DFT results

tetragonal gadolinium molybdate | r²SCAN (remark: doubtful: it includes the strain energy of another functional's geometry) | formation energy -2.7 eV/atom